Compound; Symmetry; Method; Remark; ΔH_mix relative to BaMgO2 (P3121) and BaCdO2 (P3121) [meV atom⁻¹]
Ba3MgCd2O6; C2, No. 5; vdW-DF-cx; doubtful: it includes the strain energy of another functional's geometry; 0.866